Computed values

At the r2SCAN+U level, K2Mn2O3 (No. 14) shows a calculated least direct gap of 1.87 eV.

At the r²SCAN level, RhPtGe2 (No. 11) shows a reflectance (450 nm) of 52 %, a reflectance (550 nm) of 52 %, a reflectance (633 nm) of 51 % and a reflectance (650 nm) of 51 %.

At the r²SCAN level, Cu2Ag2Au3Zn4 (P-3m1) shows an energy of formation of -0.06 eV/atom.

According to r²SCAN, LaIn2Pb (No. 123) has a quadrupole coupling size (In) of 179 MHz, a highest NQR line (In) of 29.5 MHz, a field gradient Vzz (Pb) of 48.1 ×10²¹ V/m² and a field gradient's asymmetry (Pb) of 0.00.